Calculated properties

Within AM05, Cs2RuCl5Br (space group I4mm) (-1.5% uniaxial strain along [100]) is found to have a density of states within about 0.2 eV of the Fermi level of 0.762 states/eV per atom, a spin polarisation near the Fermi level of -99.98 % and a largest spin moment on one atom of 1.409 μB.
Mg$_2$Hg$_2$S$_3$Se (space group R3m) was studied in SCAN+rVV10, where its mean electron effective mass equals 0.10 m_e.